Computed values

Ta-doped Σ3 (112)[1-10] symmetric tilt grain boundary of fcc Cu (solute concentration at the boundary of 1 atom/0.63 nm²) was studied in RPBE (remark: only its sign in r2SCAN was checked against measurements), where its Rice-Wang change in cleavage work per impurity atom (negative when embrittling), impurity left in place on cleavage equals 0.82 eV.
Within r2SCAN, Sn impurity at the bcc-Mo Σ13(431)[-111] STGB (solute concentration at the boundary of 1 atom/1.01 nm²) (remark: only its sign was checked against measurements) is found to have a Rice-Wang change in cleavage work per impurity atom (negative when embrittling), impurity left in place on cleavage of -1.63 eV and a solute-induced change in work of separation, without solute migration to a more stable surface site of -0.26 J/m².
Within r2SCAN, Ir(B) Σ11 (113)/[1-10] symmetric tilt grain boundary, fcc Ir host with B at the boundary (solute concentration at the boundary of 1 atom/0.86 nm²) (remark: only its sign was checked against measurements) is found to have a Rice-Wang change in work of separation per solute atom, solute at its most stable site on either fracture surface (negative if embrittling) of -0.96 eV and a ΔW_sep per unit area with the solute on its preferred fracture surface, at the most stable site of -0.18 J/m².
Within r2SCAN, Mn at the (10-12)[1-210] symmetric tilt grain boundary of hcp Ru (solute concentration at the boundary of 1 atom/0.69 nm²) (remark: only its sign was checked against measurements) is found to have a Rice-Wang change in work of separation per solute atom, solute at its most stable site on either fracture surface (negative if embrittling) of -0.63 eV and a ΔW_sep per unit area with the solute on its preferred fracture surface, at the most stable site of -0.15 J/m².
Cu at the Ru(0001)/TiN(111) coincidence interface with Ti-terminated TiN (areal solute density 1/1.01 nm⁻², commensurate 16:13 surface cells, θ = 13.9°, ε(TiN) = 0.3%, 0.3%) was studied in RPBE (remark: the same calculation in r2SCAN missed its lab check; an idealized interface, with no sites tried inside the TiN; the conductor would break within itself first), where its solute-induced change in the work of separation per solute atom in the Rice-Wang model, solute on the Ru side after fracture (negative = embrittling) equals -0.26 eV.
Within PBEsol, Ru substituting for Al at the Σ5 (310)[001] symmetric tilt grain boundary in θ-CuAl2 (one solute atom per 0.91 nm²) (remark: not checked against measurements) is found to have a Rice-Wang change in work of separation per solute atom, solute at its most stable site on either fracture surface (negative if embrittling) of 0.27 eV.
Si at an Al site of the [1-10] Σ9 (221) symmetric tilt grain boundary in RuAl with the CsCl structure (solute concentration at the boundary of 1 atom/0.80 nm²) was studied in r2SCAN (remark: not checked against measurements), where its Rice-Wang change in cleavage work per impurity atom (negative when embrittling), impurity left in place on cleavage equals 0.27 eV, its solute-induced change in work of separation, without solute migration to a more stable surface site equals 0.05 J/m² and its as-cleaved fracture-surface segregation energy relative to substitutional solute in bulk RuAl (negative = attractive) equals -0.05 eV.